- Ti₂AlN (space group P6₃/mmc, no. 194), vacancy-mediated migration of Nb, substituting for Al, as a complex with a vacant Al site: RPBE on r²SCAN geometries (remark: not checked against measurements) impurity–vacancy binding energy (positive if attractive) 0.02 eV
- OsAl (space group Pm3̄m, no. 221), vacancy-mediated migration of Li, substituting for Al, as a complex with a vacant Al site: optB86b-vdW on r²SCAN geometries (remark: not checked against measurements; a lower, disordered structure isn't counted; in the lowest pair an atom of Os has filled the Al vacancy and left its own site empty) impurity–vacancy binding energy (positive if attractive) 0.30 eV
- IrAl (space group Pm-3m), Ti migration by the vacancy mechanism, on Al's site, paired with a vacancy of Al: r²SCAN (remark: not checked against measurements; the ideal crystal is unstable in this method) impurity–vacancy binding energy (positive if attractive) 0.15 eV
- Ni2Al3 (space group P-3m1), Cu migration by the vacancy mechanism, on Al's site, paired with a vacancy of Al: RPBE on r²SCAN geometries (remark: not checked against measurements; the host rearranges differently round the pair and the lone vacancy; in the lowest pair an atom of Ni has filled the Al vacancy and left its own site empty) impurity–vacancy binding energy (positive if attractive) 0.13 eV
- Mo₂C (dimolybdenum carbide) (space group Pbcn, no. 60), vacancy-mediated migration of Mg, replacing molybdenum, paired with a molybdenum vacancy, with a < c < b: optB86b-vdW on r²SCAN geometries (remark: not checked against measurements) impurity–vacancy binding energy (positive if attractive) 0.24 eV
- ZrC (space group Fm-3m), Cd migration by the vacancy mechanism, on Zr's site, paired with a vacancy of Zr: RPBE on r²SCAN geometries (remark: not checked against measurements) impurity–vacancy binding energy (positive if attractive) 3.25 eV
- MoC (molybdenum monocarbide) (space group P6̄m2, no. 187), vacancy-mediated migration of In, substituting for Mo, as a complex with a vacant Mo site: RPBE on r²SCAN geometries (remark: not checked against measurements; the host rearranges differently round the pair and the lone vacancy) impurity–vacancy binding energy (positive if attractive) 0.99 eV
- RhSi (rhodium silicide) (space group Pnma, no. 62), vacancy-mediated migration of Cr, replacing rhodium, paired with a rhodium vacancy, b the shortest and c the longest axis: PBEsol on r²SCAN geometries (remark: not checked against measurements) impurity–vacancy binding energy (positive if attractive) 0.13 eV
- Mo₃Si (trimolybdenum silicide) (space group Pm3̄n, no. 223), vacancy-mediated migration of Hf, substituting for Mo, as a complex with a vacant Mo site: optB86b-vdW on r²SCAN geometries (remark: not checked against measurements) impurity–vacancy binding energy (positive if attractive) 0.50 eV
- TaB₂ (tantalum diboride) (space group P6/mmm, no. 191), vacancy-mediated migration of Au, substituting for Ta, as a complex with a vacant Ta site: optB86b-vdW on r²SCAN geometries (remark: not checked against measurements) impurity–vacancy binding energy (positive if attractive) 1.04 eV
- RhAl (rhodium aluminide) (space group Pm3̄m, no. 221), vacancy-mediated migration of Os, from substitutional Os on the Al sublattice plus an Al vacancy, the most stable pair having Os on an Rh site: RPBE on r²SCAN geometries (remark: not checked against measurements; the host rearranges differently round the pair and the lone vacancy) impurity–vacancy binding energy (positive if attractive) 0.58 eV
- ScAl (space group Pm3̄m, no. 221), vacancy-mediated migration of Cr, substituting for Sc, as a complex with a vacant Sc site: r²SCAN (remark: not checked against measurements) impurity–vacancy binding energy (positive if attractive) 0.08 eV
- NbB2 (space group P6/mmm), Ge migration by the vacancy mechanism, on Nb's site, paired with a vacancy of Nb: RPBE on r²SCAN geometries (remark: not checked against measurements) impurity–vacancy binding energy (positive if attractive) 0.11 eV
- Ta₂C (tantalum hemicarbide) (space group P3̄m1, no. 164), vacancy-mediated migration of Ir, substituting for Ta, as a complex with a vacant Ta site: RPBE on r²SCAN geometries (remark: not checked against measurements; the host rearranges differently round the pair and the lone vacancy) impurity–vacancy binding energy (positive if attractive) 0.69 eV
- MoN (space group Pnma), Sn migration by the vacancy mechanism, on Mo's site, paired with a vacancy of Mo, axes b < c < a: optB86b-vdW on r²SCAN geometries (remark: not checked against measurements; the perfect host can distort, which makes this less sure; a structure wasn't relaxed in its final electronic state) impurity–vacancy binding energy (positive if attractive) 1.03 eV
- NbAl3 (space group I4/mmm), Ag migration by the vacancy mechanism, on Al's site, paired with a vacancy of Al: PBEsol on r²SCAN geometries (remark: not checked against measurements) impurity–vacancy binding energy (positive if attractive) -0.16 eV